With PBEsol ΔSCF on r²SCAN geometries, we obtain for Mg on In's site next to interstitial H in zinc-blende InP (F-43m) (charge 0, atom: P with 1 H at 1.41 Å and 3 In at 2.58 Å, 1.4 Å from the defect) (remark: such values missed their lab check, which had only other elements; one k-point can split like atoms by about 0.3 eV) a ΔBE(P 2p) vs. defect-free bulk of 0.69 eV.
Calculations on Al on Si's site next to P on Si's site in Si2N2O (Cmc21) (charge 0, atom: P with 1 O at 1.52 Å and 3 N at 1.65 Å, part of the defect) with PBEsol ΔSCF on r²SCAN geometries (remark: such values missed their lab check, which had only other elements) yield a P 2p binding energy minus that of phosphorus substituting for silicon in charge state +1 of -0.88 eV.
Calculations on the Cl_S–P_S center in 2H-MoS₂ (P6₃/mmc, hexagonal) (2H polytype, at the measured lattice, charge 0, atom: P with 3 Mo at 2.43 Å, part of the defect) with r²SCAN ΔSCF (remark: such values missed their lab check, which had only other elements) yield a P 2p binding energy minus that of phosphorus substituting for sulfur in charge state -1 of 0.47 eV, an initial-state P 2p binding-energy shift with respect to the P_S defect with charge -1 of 0.46 eV and a P 2p XPS shift due to final-state effects (referenced to phosphorus substituting for sulfur in the -1 charge state) of 0.01 eV.
Calculations on Si on P's site in zinc-blende GaP (F-43m) (charge -1, atom: P with 4 Ga at 2.34 to 2.37 Å, 3.9 Å from the defect) with PBEsol ΔSCF on r²SCAN geometries (remark: such values missed their lab check, which had only other elements; one k-point can split like atoms by about 0.3 eV) yield a ΔBE(P 2p) vs. defect-free bulk of -0.32 eV.